First-principles data

| Compound | Case | Method | Remark | d_min(Al–O) [Å] | Longest Al–O bond [Å] |
|---|---|---|---|---|---|
| bare (0001) surface of α-Al2O3 | surface Al atom (bonded to 5 O; 1.5 Å below the adsorbate-free surface's top heavy atom; one of 2 alike) beside reacted SiHCl3 (split into Cl2HSi (on Al and O) and Cl (on Al)), coverage 0.73 per nm² | r2SCAN+rVV10 | other products may be lower | 1.78 | 1.89 |